{"formula": "hydroxylated α-quartz SiO2(0001) (9.7 geminal silanols/nm²)", "case": "etch step (*O)SiF3 + HBr(g) → *OH + SiBrF3(g) (HBr breaking the last Si-O back bond; once the site has reacted with 1 HF), 1.44 nm² surface cell", "xc": "r2SCAN+rVV10", "remark": "not checked against measurements", "energy of adsorption before reaction (negative = favourable) [eV]": -0.26, "ΔE (separated reactants → separated products) [eV]": 0.43, "energy of the adsorbed products relative to the separated reactants [eV]": -0.07, "E_des of the gaseous product [eV]": 0.50}
{"formula": "Si(111), with one H on each top Si atom", "case": "etch step (*Si)3Si(OH) + H2O(g) → (*Si)2Si(OH)2 + *SiH (H2O breaking the Si-Si back bond), 1.15 nm² cell", "xc": "HSE06-D3(BJ)//r2SCAN+rVV10", "remark": "not checked against measurements", "energy of adsorption before reaction (negative = favourable) [eV]": -0.44, "E(product) − E(separated reactants) [eV]": -0.03}